Task: estimate the rev-vdW-DF2 result for Al₂Se₅ (C2/m, no. 12).
Answer: enthalpy of formation -0.60 eV atom⁻¹

Task: estimate the r2SCAN result for melilite-type Ge₂O₇Sr₂Zn.
Answer: enthalpy of formation -2.39 eV atom⁻¹

Task: estimate the r²SCAN+U result for CaFeLaMoO₆ (Pc, no. 7).
Answer: enthalpy of formation -2.73 eV atom⁻¹

Q: What does r2SCAN give for Ba3Ge2B6O16 (P-1)?
A: The enthalpy of formation is -2.69 eV atom⁻¹.

Task: estimate the r2SCAN result for Fe₆Ge₆Tb (Immm, no. 71).
Answer: enthalpy of formation -0.21 eV atom⁻¹

Q: What does r²SCAN+rVV10 give for Se₄SnSrZn (Fdd2, no. 43)?
A: The enthalpy of formation is -1.10 eV atom⁻¹.

Q: What does r²SCAN+rVV10 give for Li₃Tb₅Te₈ (R3̄m, no. 166)?
A: The enthalpy of formation is -1.56 eV atom⁻¹.

Q: What does r2SCAN give for Ag₁₂Sr (I4/mmm, no. 139)?
A: The enthalpy of formation is -0.06 eV atom⁻¹.